Li2CdTe2 (P3m1) was studied in G₀W₀@r2SCAN (with r2SCAN's spin-orbit coupling added), where its minimum vertical band gap from one-shot GW with spin-orbit coupling equals 2.18 eV and its calculated G₀W₀+SOC gap difference Eg(direct) − Eg(fundamental) equals 0.00 eV.
Within G₀W₀@r2SCAN (with r2SCAN's spin-orbit coupling added), SnSe5 (C2/m) is found to have a minimum vertical band gap from one-shot GW with spin-orbit coupling of 1.35 eV and a calculated G₀W₀+SOC gap difference Eg(direct) − Eg(fundamental) of 0.55 eV.
Al2Ge5O13 (C2/c) was studied in G₀W₀@r2SCAN (with r2SCAN's spin-orbit coupling added), where its minimum vertical band gap from one-shot GW with spin-orbit coupling equals 5.75 eV and its calculated G₀W₀+SOC gap difference Eg(direct) − Eg(fundamental) equals 0.00 eV.
olivine magnesium orthosilicate was studied in G₀W₀@r2SCAN, where its minimum vertical band gap from one-shot GW with spin-orbit coupling equals 8.44 eV and its calculated G₀W₀+SOC gap difference Eg(direct) − Eg(fundamental) equals 0.00 eV.